Computed values

RbCuO (space group #139), I4/mmm before relaxation
functional: MACE-MPA-0 (machine-learned potential)
enthalpy of formation: -1.05 eV/atom

Ga4Al3As7 (space group #160)
functional: PET-MAD-S 1.6 (machine-learned potential)
enthalpy of formation: -0.52 eV/atom

Pb2LaVO6 (space group #25)
functional: PBEsol
enthalpy of formation: -2.14 eV/atom

PtFe3 (space group #10)
functional: optB88-vdW
remark: doubtful: it includes the strain energy of another functional's geometry
enthalpy of formation: -0.06 eV/atom

Sc4Se3S (space group Pm-3m)
functional: rev-vdW-DF2
enthalpy of formation: -1.79 eV/atom

NbMo3N4 (space group #12)
functional: r2SCAN
enthalpy of formation: -0.66 eV/atom

Si2As2O (space group #36)
functional: PBEsol
enthalpy of formation: -0.66 eV/atom

FeCoNi (space group #156)
functional: PBEsol
enthalpy of formation: 0.04 eV/atom